Calculated properties

- m-HfO2, calcium on the hafnium site, charge -1, spin 1/2, about C1 symmetry, nucleus: Hf with 7 O at 2.04 to 2.20 Å, 2.09 Å from the atom with the most spin: PBEsol on HSE06 geometries (remark: this charge is never the stable one) net spin on the atom (in its Voronoi cell) -0.013 electrons
- 4H-SiC, complex formed by germanium on the silicon site and beryllium on the silicon site, 4H polytype, charge -1, spin 1/2, on the hexagonal site of Si and the hexagonal site of Si, about C1 symmetry, nucleus: Si with 4 C at 1.86 to 1.90 Å, 1.86 Å from the atom with the most spin: DD-PBE0 on HSE06 geometries net spin on the atom (in its Voronoi cell) 0.008 electrons